Simulation summary

Compound	Symmetry	System	Functional	Remark	Result	experiment
Nb2SiSb3	P-4m2	-	r2SCAN meta-GGA	-	formation energy -0.2 eV per atom	-
Ag4Al	C2/m, No. 12	-	DFT (PBEsol)	-	phonon-limited resistivity at 300 K 5 μΩ cm	-
PtAu2Cu	Cmmm, No. 65	-	r2SCAN meta-GGA	-	phonon-limited resistivity at 300 K 4 μΩ cm	-
MoMn2Pt	C2/m, No. 12	-	DFT (PBEsol)	-	lattice constant a 5.365 Å; lattice constant b 5.365 Å; lattice constant c 3.577 Å; density 12.93 g/cm³; mean distance to the nearest neighbour 2.606 Å; mean distance from Mo to its 12 nearest neighbours 2.632 Å	-
CaCl2	Fm-3m, No. 225	-	RPA@r2SCAN	doubtful: it includes the strain energy of another functional's geometry	formation energy -2.7 eV per atom	CaCl2 (Pnnm): formation enthalpy = -795.4 kJ/mol (298 K)
AgScMnCl6	P312	-	r2SCAN+rVV10	-	formation energy -1.8 eV per atom	-
Ti2Ir3Al	P4/mmm, No. 123	-	PET-OMat-S (machine-learned potential)	-	lowest optical phonon at the zone centre (negative if imaginary) 56.54 cm⁻¹	-
HfFe5	F-43m, No. 216	+1.2% uniaxial strain along [110]	DFT (PBEsol)	-	volume 13 Å³ per atom	-
SrAgSi	P6_3/mmc, No. 194	-	optPBE-vdW	-	lowest optical phonon at the zone centre (negative if imaginary) 67.14 cm⁻¹	-
PtNiAgAl3	P4mm	-	AM05	-	density of states within about 0.2 eV of the Fermi level 0.294 states/eV per atom	-
Ti7Au	P4/mmm, No. 123	-	GFN1-xTB (tight binding)	-	shear modulus (Hill average) 61.45 GPa; Young's modulus (Hill average) 162.1 GPa; elastic constant C11 237.3 GPa; elastic constant C12 95.47 GPa; elastic constant C13 115.9 GPa; elastic constant C33 216.8 GPa	-
ordered TlI0.5Cl0.5	Amm2, No. 38	+1% biaxial strain in the (001) plane, other dimensions held	rVV10	without LO-TO splitting	highest zone-center phonon 112 cm⁻¹	-